## Bi2Te3-type indium sesquitelluride, freestanding sheet, 3-layer stack
PBE+D3(BJ) results
cleavage energy: 0.55 J/m^2

## ordered Si0.5Ge0.5(100) surface [Pmma], slab thickness 7.9 Å, H-passivated
DFT (PBE) results
E_vac − E_VBM: 4.63 eV

## FeCo(11-20) surface [P-6m2], slab thickness = 4.9 Å
DFT (PBEsol) results
remark: doubtful: it includes the strain energy of another functional's geometry
surface formation energy: 4.57 J/m^2

## AgCo [P-6m2]
DFT (PBEsol) results
incompressibility: 156 GPa

## Cd2Al5 [I4/mmm], (100) surface, 5.9 Å film
DFT (PBEsol) results
remark: doubtful
mean density of states in a window of roughly ±0.2 eV centred on EF: 0.384 states/eV per atom

## Ga2InAsSb2 [P3m1]
MACE-MPA-0 (machine-learned potential) results
enthalpy of formation: -0.15 eV atom⁻¹

## β-trisilicon tetranitride, neutral silicon-site vacancy, silicon-rich, 42 atoms/cell
r2SCAN meta-GGA results
formation enthalpy: 12.16 eV

## rock salt caesium bromide(001) surface [Fm-3m], slab thickness = 14.4 Å
DFT (PBEsol) results
surface formation energy: 0.09 J/m^2

## PdPtGe2 [Pmn21]
MACE-MPA-0 (machine-learned potential) results
Hill shear modulus: 42.98 GPa
aggregate Young's modulus Y (VRH): 116.0 GPa
ν (Hill average): 0.350
longitudinal wave speed cL in a polycrystal: 4.084 km s⁻¹
aggregate shear-wave velocity VS: 1.963 km s⁻¹
ΘD (elastic): 257.4 K

## anatase hafnium(IV) oxide(001) surface [I41/amd], slab thickness = 10.6 Å
r2SCAN meta-GGA results
E_vac − E_CBM: 2.10 eV
measured: HfO2 (phase not stated): electron affinity = 2.5 eV

## Si3Ge2Sn [P3m1], neutral Sn vacancy, under +1% of biaxial strain in the (0001) plane (on the ordered crystal's own axes), 24-atom cell, from the pure elements
r2SCAN meta-GGA results
remark: doubtful: it includes the strain energy of another functional's geometry
formation enthalpy: 2.11 eV

## SnGeS2Se2 [Pm]
PET-MAD-S 1.6 (machine-learned potential) results
remark: doubtful: it includes the strain energy of another functional's geometry
enthalpy of formation: -0.30 eV atom⁻¹

## La3LuO6 [Cm], (010) surface, 5.8 Å film
r2SCAN meta-GGA results
remark: doubtful: the cell's symmetry or starting geometry may have kept it from a lower structure
E_vac − E_VBM: 3.99 eV

## Ta2ZrC3 [Immm]
LAK results
mean density of states in a window of roughly ±0.4 eV centred on EF: 0.261 states/eV per atom

## Sb3GaSeS3Te2, freestanding sheet
DFT-LDA results
remark: doubtful
E_vac − E_CBM: 4.80 eV

## Cr3S4(001) surface [C2/m], slab thickness = 5.2 Å
DFT (PBEsol) results
remark: not the ground state
work function φ: 5.41 eV

## Ga2Cu, (110) film, about 10 Å thick, with Pt for the outermost Ga
SCAN results
mean density of states in a window of roughly ±0.2 eV centred on EF: 0.457 states/eV per atom

## Bi2Sb2SeSTe4, freestanding sheet
DFT (PBEsol) results
remark: doubtful
E_vac − E_CBM: 4.16 eV

## TaPbSe2 [P-6m2], (11-20) surface, 3.4 Å film
DFT (PBEsol) results
surface formation energy: 0.90 J/m^2

## corundum-type gallium sesquioxide(0001) surface, slab thickness = 4.5 Å
DFT (PBEsol) results
E_vac − E_CBM: 3.73 eV
measured: Ga2O3 (β): electron affinity = 4 eV (bulk)

## Ga4Al4SrBa [C2/m]
MACE-MPA-0 (machine-learned potential) results
enthalpy of formation: -0.38 eV atom⁻¹

## Zr3HfSe2S6 [C2]
DFT-LDA results
remark: doubtful: the cell and its end members may not have kept one structure
energy relative to the composition-weighted average of HfZr3S8 and HfZr3Se8 in their C222 forms: 11.09 meV per atom

## MoWTiC2 [R3m]
DFT (PBEsol) results
mean density of states in a window of roughly ±0.4 eV centred on EF: 0.574 states/eV per atom

## Ga2AlPAs2 [P3m1]
PET-OMAD-S+D3(BJ) (machine-learned potential) results
remark: without LO-TO splitting
highest phonon wavenumber at q = 0 (without LO–TO splitting): 434 1/cm

## Si2CGe [P3m1], Ga substituting for Si (next to 4 C), 25% Ga
r2SCAN meta-GGA results
mean density of states in a window of roughly ±0.4 eV centred on EF: 0.134 states/eV per atom

## scandium sesquioxide (Sc2O3) [C2/m], (100) facet, slab thickness = 22.5 Å
DFT (PBEsol) results
computed min. direct gap: 3.776 eV
measured: bulk Sc2O3 (Ia-3): band gap = 5.7 eV

## MoNbC2 [P-3m1]
WC results
mean density of states in a window of roughly ±0.4 eV centred on EF: 0.627 states/eV per atom

## Ba5Al5Pb [P-6m2]
r2SCAN meta-GGA results
mean density of states in a window of roughly ±0.4 eV centred on EF: 0.387 states/eV per atom

## WTaO4 [Cmmm]
DFT (PBEsol) results
mean density of states in a window of roughly ±0.2 eV centred on EF: 0.436 states/eV per atom

## cristobalite silicon(IV) oxide [P41212], neutral silicon-site vacancy, calculated in a cell of 24 atoms
r2SCAN meta-GGA results
average displacement of first-nearest-neighbor atoms away from the defect site: -0.220 angstrom
largest host-atom relaxation distance: 0.564 angstrom

## potassium metatantalate (KTaO3) [Pm-3m], nitrogen dopant on an oxygen site, N doping level: 16.7%
mBJ results
computed gap between the highest occupied and lowest unoccupied levels: 0.000 eV

## GeSiN2O [Cm], Cl substituting for O (next to 2 Ge), 1 in 6
WC results
remark: doubtful: it includes the strain energy of another functional's geometry
substitution energy E_sub: 3.89 eV